First-principles data

[HSE06] O-site N with added H close to the a-Al2O3/a-InGaZnO4 interface, at a depth of 6.6 Å in amorphous InGaZnO4 from interface 2 (remark: one site in one model; includes a wider rearrangement of the stack; an unsure charge correction; the passivant doesn't stay bonded at the defect; its depth differs with its charge; not checked against measurements): binding energy (positive if bound) relative to interstitial H 4.7 Å into the amorphous InGaZnO4, Fermi level at the VBM of amorphous InGaZnO4 = -0.44 eV, binding energy relative to interstitial H 4.7 Å into amorphous InGaZnO4, bound positive, midgap Fermi level of amorphous InGaZnO4 = -0.44 eV